| Crystal | Symmetry | Case | Method | Remark | Result |
|---|---|---|---|---|---|
| Ba3Si5 | #189 | - | DFT (PBEsol) | - | incompressibility 44 GPa |
| Zn2IrSr | #160 | - | DFT-LDA | - | average DOS within approximately ±0.2 eV of the Fermi level 0.485 states/eV per atom; mean magnitude of the group velocity on the Fermi surface 4.223 10⁵ m/s |
| Ga2ZnAgSr | #119 | - | DFT (PBEsol) | - | incompressibility 62 GPa |
| Cd3ZnMg2O6 | #1 | - | r2SCAN meta-GGA | - | volumetric mass density 5.464 g/cc; mean nearest-neighbour (NN) spacing 2.020 Å; a 5.874 Å; lattice parameter b 5.886 Å; c-axis length 5.893 Å; mean interatomic distance between zinc and its 4 nearest neighbouring atoms 1.996 Å |
| BiNaFr2H2F4 | #139 | - | DFT (PBEsol) | - | reciprocal of the direction-averaged inverse hole effective mass 1.187 m0; G_Hill 15.92 GPa; VRH-averaged elastic modulus E 40.21 GPa; C11 55.09 GPa; C12 19.68 GPa |
| SnNiRuSc | #216 | - | MS2 | - | average DOS within approximately ±0.2 eV of the Fermi level 0.788 states/eV per atom; mean magnitude of the group velocity on the Fermi surface 3.372 10⁵ m/s |
| Tl2ICl | #38 | - | RS-DDH | - | theoretical direct gap Eg,dir 2.603 eV |
| Mn5Sn | Cmmm | on the lattice of Mn5Ge | DFT-LDA | - | net magnetization 0.5 Bohr magnetons per atom |
| InGaSe2 | #160 | - | PET-MAD-S 1.6 (machine-learned potential) | without LO-TO splitting | highest-frequency Γ mode without LO–TO splitting 185 cm^-1 |
| HfGa2Al | I4/mmm | - | DFT (PBEsol) | - | average DOS within approximately ±0.2 eV of the Fermi level 0.288 states/eV per atom; mean magnitude of the group velocity on the Fermi surface 7.079 10⁵ m/s; G_Hill 81.96 GPa; VRH-averaged elastic modulus E 197.3 GPa; C11 195.0 GPa; C12 83.62 GPa |
| Zr2RuZn | P4/mmm | - | DFT-LDA | - | average DOS within approximately ±0.2 eV of the Fermi level 0.526 states/eV per atom |
| ZrSn2S5Se | P3m1 | -1.6% biaxial strain in the (0001) plane | HSE06+D3(BJ) | - | theoretical band gap 1.0 eV |
| GaRuSr2 | #160 | +1.5% biaxial strain parallel to (0001), zero out-of-plane strain | DFT (PBEsol) | - | frequency of the lowest Γ-point optical mode (negative values denote imaginary frequencies) 73.40 cm^-1 |
| CuY3Se6 | #2 | - | r²SCAN+D3(BJ)-ATM | - | V/N 25 A^3/atom |
| HfMgN2 | #141 | - | r²SCAN+rVV10 | doubtful: it includes the strain energy of another functional's geometry | enthalpy of formation -1.8 eV/atom |
| CdPb4STe4 | #166 | - | vdW-DF | doubtful: it includes the strain energy of another functional's geometry | enthalpy of formation -0.4 eV/atom |